First-principles data

Within r2SCAN-D4//ωB97X-D3(BJ), the gas-phase reaction WCl5 + Si(OCH3)(OSiH3)3 → W(OSi(OSiH3)3)Cl4 + CH3Cl (second reactant: a molecular model of a methoxy group; surface modeled: silica) (remark: not checked against measurements; strong spin-orbit coupling is left out) is found to have a transition-state enthalpy at 298 K (relative to the separated reactants, doublet path, step 1 of 2) of 29.6 kJ/mol. Within rev-vdW-DF2, CHCHCCHCHO on the (111) surface of copper is found to have a net adsorbate charge (Bader partitioning of the electron density) of -1.12 e, a work function shift on adsorption at 1 adsorbate per 0.9 nm² of -0.52 eV and a highest-frequency harmonic mode of the adsorbate of 2991 cm-1. monoclinic tantalum trisulphide (r2SCAN cell and atomic positions, with c > a > b) was studied in r2SCAN + SOC + Boltzmann transport with a constant mean free path (remark: the same calculation in r2SCAN missed its lab check; without dispersion, so weakly bound layers or chains may lie too far apart; so anisotropic that a polycrystal's value can lie far from the mean; numerically unsure, as it hardly conducts in one direction), where its apparent carrier density 1/(e·abs(⟨R$_H$⟩)) at 295 K equals 0.276 ×10²² cm⁻³. One CO2 molecule in organosilicate glass (SiCOH) in porous form (methyl:Si = 2:3, cell formula Si$_{27}$C$_{18}$O$_{45}$H$_{54}$) (deepest energy well in a single cell, centered 2.5 Å from the closest atom of the undisturbed matrix, with a closest contact of 2.78 Å between C and H) was studied in PBE0-D3(BJ) on r2SCAN+rVV10 geometries (remark: not checked against measurements; the glass is a bond-switching model), where its dissolution energy (referenced to the free gas, negative if favorable) equals -0.32 eV. The reaction O-H* + HfCp2Cl2 → O-Hf(C5H5)2Cl* + HCl (first ligand exchange) on α-cristobalite SiO$_2$(101) surface with a single-silanol density of 4.9 nm⁻² (A = 1.63 nm² per surface cell) was studied in HSE06-D3(BJ)//r2SCAN+rVV10 (remark: r2SCAN+rVV10 missed its lab check on barriers), where its activation barrier relative to the adsorbed state equals 0.54 eV, its transition-state energy relative to the separated reactants equals -0.48 eV, its E$_b$,rev referenced to the adsorbed products equals 0.43 eV and its energetic span δE, max(E$_j$ − E$_i$) with state j after state i, desorption included equals 0.63 eV. Within r2SCAN ΔSCF on HSE06 geometries, an O atom (bonded to 2 Si at 1.64 to 1.65 Å with an angle of 149°; 1.7 Å from the defect's centre; at the Si/SiO2 interface at the channel's upper face) at a Si dangling bond (backed by two Si and one O) (charge 0; spin moment 1 μB; 0.6 Å into the Si from the Si/SiO2 interface at the channel's upper face) in a stack of HfO2/SiO2 on Si(001) (model 2) (remark: atoms' shifts narrowly missed their lab check; one small model of the interface; the mean of any spin-split line) is found to have an O 1s binding energy shift with respect to the average peak position within the amorphous SiO$_2$ on top of the channel without the defect of -1.25 eV. Within r2SCAN+rVV10//rev-vdW-DF2, the formation of CH$_2$CH* and H* from C$_2$H$_4$* on the Al/Sc-terminated Al$_3$Sc(111) slab with N preadsorbed at an areal density of 13.8 nm⁻² (in-plane cell area 1.16 nm²) (remark: the same calculation in rev-vdW-DF2 missed its lab check on clean surfaces' barriers; the layer has a lower arrangement that the search missed; the barrier may be too high, as the path starts above the reactants' lowest state; the surface itself rearranges; counts from the reactant's rearranged layer; the top may be too high, as its layer is in a higher form than the reactant's; the layer is metastable) is found to have a transition-state energy relative to the gas-phase reactant of 0.01 eV and an E$_{TS}$(covered) − E$_{TS}$(clean), both relative to the gas phase of 0.06 eV. Within HSE06 on r2SCAN geometries, an O atom (bonded to 3 Zn at 1.82 to 1.92 Å) in amorphous In-Ga-Zn oxide (In:Ga:Zn = 2:2:1) (defect-free, quenched sample 8) (remark: such values missed their lab check; a learned potential made the glass) is found to have a C_Q(¹⁷O) of 5.29 MHz. Within ωB97M-V//ωB97X-D3(BJ), bond cleavage in gaseous SiF$_2$I⁻ yielding SiFI⁻ and a neutral F atom (remark: not checked against measurements) is found to have a 0 K dissociation energy of 6.44 eV. missing oxygen atom in amorphous In-Ga-Zn oxide with In, Ga and Zn in the atomic ratio 4:1:1 (per-site values, averaged) was studied in DD-PBE0 + transition-state theory with r2SCAN prefactors (remark: a learned potential made the glass; not checked against measurements; only 7 of 28 sites gave a value; in r2SCAN it would probably ionise first at most sites; a larger cell would probably lower r2SCAN's barrier at most sites), where its log10 rate constant (s⁻¹) at 100 °C for the lowest-barrier vacancy migration step, q = 0 equals -6.1, its log10 rate constant (s⁻¹) at 250 °C for the lowest-barrier vacancy migration step, q = 0 equals -0.6 and its log10 rate constant (s⁻¹) at 400 °C for the lowest-barrier vacancy migration step, q = 0 equals 2.5. Within r2SCAN+rVV10, TiCl4 adsorbed on bare amorphous Al2O3 (coverage 0.90 per nm², reacted: split into TiCl3 (on Al and O) and Cl (on Al), 1 Ti-Cl bond opened) (remark: not checked against measurements; one small patch, and a learned potential made the glass; other products may be lower) is found to have an energy change on reactive adsorption of the gas-phase molecule (negative if exothermic) of -3.07 eV. Within RPBE-D3//r2SCAN+rVV10, EtOH adsorbed on bare bixbyite Y2O3(111) (intact molecule, surface coverage 0.52 nm^-2) (remark: at best metastable, as a reacted form is lower in r2SCAN+rVV10) is found to have an E$_{ad}$ (negative values indicate attraction to the surface) of -1.10 eV. a free-standing HfO$_2$ slab (parent phase: tetragonal P42/nmc, orientation: (001), cation layers: 6) (Miller indices refer to a 3.6 × 3.6 × 5.2 Å cell, 2×1 supercell, clean surfaces) was studied in HSE06 on r2SCAN+rVV10 geometries (remark: not checked against measurements), where its energy of the parent bulk crystal relative to the bulk monoclinic (P21/c) phase equals 154.7 meV per cation. the reaction Al(N(CH3)2)2(acac)* → Al(N(CH3)2)(acac)* + N(CH3)2* on Al-terminated θ-CuAl2(001) (acac: acetylacetonate) was studied in rev-vdW-DF2, where its d$_{TS}$(Al-N), breaking bond equals 2.81 Å, its magnitude of the imaginary vibrational wavenumber at the saddle point, slab kept rigid equals 70 cm-1, its transition-state net Bader charge of the adsorbate equals -1.26 e and its ΔZPE‡ (forward) equals 0.00 eV. Sc_C at the (111) intrinsic stacking fault in C (carbon) (Fd$\bar{3}$m) (charge q = -1, vs. the same site in the bulk crystal) was studied in HSE06 on r2SCAN geometries (VASP) (remark: not checked against measurements), where its site energy ΔE in a hexagonal (ABA) stacking environment, 0.3 Å from the central plane of the planar defect equals -1.010 eV and its site energy ΔE in a hexagonal (ABA) stacking environment, 1.8 Å from the central plane of the planar defect equals 0.002 eV. A free-standing (110) nanofilm (thickness 1.09 nm) of Ir (iridium) (Fm$\bar{3}$m) (thickness: 8 atomic layers, top-side adsorbate: ordered N at 9.5 atoms/nm², temperature: 300 K, transport direction: [1$\bar{1}$0]) was studied in RPBE on rescaled r2SCAN geometries (remark: not checked against measurements; for the clean film: a lower magnetic state may have been missed; for the clean film: functionals differ widely on its moments), where its fraction of the adsorbate-free film's ballistic conductance along the same lattice direction equals 0.869.